Crystal; Space group; System; Theory; Specific surface energy [J/m2]
MgCu2Se2(11-20) surface; R-3m; 11.7 Å film; r2SCAN; 0.50
NaBeSb; P63/mmc; (11-20) surface, 4.1 Å film; HSE06; 0.66